When Ca3Cu6Zn2 intermetallic (Im-3m, No. 229) is calculated with DFT-r2SCAN, the ε′(633 nm) is -10 and the imaginary permittivity ε″ at 633 nm is 9.0.

We ran DFT-r2SCAN on Y3CoSn intermetallic (P21/m, No. 11) and found that its μ_0M_s is 0.18 T and its spin polarization at E_F is 61 %.

We ran r2SCAN+U on MoRb2Cl2F4 (C2/m, No. 12) and found that its magnetic moment is 0.00 μ_B/atom.

We ran DFT-r2SCAN on the strontium palladium silicide SrPd3Si2 (Imma, No. 74) and found that its ρλ along the worst axis is 23.4 ×10⁻¹⁶ Ω m².

When samarium oxybromide (P4/nmm, No. 129) is calculated with r2SCAN+rVV10, the average Bader volume of Sm is 16.4 Å^3, the average Bader volume of O is 12.3 Å^3 and the average Bader volume of Br is 32.7 Å^3.

When the lithium lead neptunium oxide LiPbNp2O8 (C2/m, No. 12) is calculated with DFT-r2SCAN, the atomic volume is 14.9 Å3/atom.

When YErNCl3 (C2/m, No. 12) is calculated with r2SCAN+rVV10, the m*_DOS (electrons) is 1.6 m_0, the conduction band effective density of states N_c at room temperature is 5.1e+19 cm⁻³, the splitting between the lowest and second-lowest conduction bands is 1.43 eV, the effective mass of a hole (m*_h) is 2.6 m_0, the valence-band density-of-states effective mass is 8.1 m_0 and the VB effective density of states at room temperature is 5.8e+20 cm⁻³.

When Fe2Al intermetallic (Immm, No. 71) is calculated with DFT-r2SCAN, the μ_0M_s is 1.54 T and the spin polarization at E_F is -13 %.

When ZrNb2Al2 (P4/mbm) is calculated with DFT-r2SCAN, the stiffness matrix element C11 is 278 GPa, the stiffness matrix element C12 is 60.8 GPa, the stiffness matrix element C13 is 99.3 GPa, the stiffness matrix element C33 is 229 GPa, the stiffness matrix element C44 is 109 GPa and the stiffness matrix element C66 is 101 GPa.

When Zr5Al2Te2 (Cmce) is calculated with DFT-r2SCAN, the average net Bader charge per Zr atom is 1.08 e, the average net Bader charge per Al atom is -1.26 e and the average net Bader charge per Te atom is -1.44 e.

We ran r2SCAN+U on Mn2Ge3O8 (C2/m, No. 12) and found that its effective mass of electrons is 0.34 m_0.

When K2MnNb6Cl18 (R-3) is calculated with DFT-HSE06, the maximum absolute site-projected moment within Mn spheres is 4.55 Bohr magnetons.

We ran r2SCAN+rVV10 on C21H14BrClN2 (P-1, No. 2) and found that its average Bader volume of C is 10.6 Å^3, its average Bader volume of H is 6.6 Å^3, its average Bader volume of N is 12.9 Å^3, its average Bader volume of Br is 35.4 Å^3 and its average Bader volume of Cl is 28.9 Å^3.

When ordered Pd3Ga0.5Al0.5 (P4/mmm, No. 123) is calculated with DFT-r2SCAN, the occupation n_3p per Al atom is 1.9 and the centroid of the occupied Al 3p PDOS (E_F = 0) is -3.90 eV.

When ordered Hg0.5Cd0.5Po (R3m, No. 160) is calculated with r2SCAN+rVV10, the C_abs/V of a small sphere in water (400–700 nm) is 15 μm²/μm³ and the C_abs/V of a small sphere in water (700–1350 nm) is 3.3 μm²/μm³.

We ran DFT-r2SCAN on Ti10BSb6 (P-31m, No. 162) and found that its N_3d(E_F) of Ti in states/(eV·Ti atom) is 1.03, its N_2p(E_F) of B in states/(eV·B atom) is 0.047, its N_5s(E_F) of Sb in states/(eV·Sb atom) is 0.004 and its N_5p(E_F) of Sb in states/(eV·Sb atom) is 0.055.